With r2SCAN meta-GGA, we obtain for orthorhombic HfPd2Pt [#63] an interband ε_2 at 0.5 eV of 12, an interband ε_2 at 0.75 eV of 13, an interband ε_2 at 1 eV of 21, an interband ε_2 at 1.25 eV of 27, an interband ε_2 at 1.5 eV of 26 and an interband ε_2 at 2 eV of 24.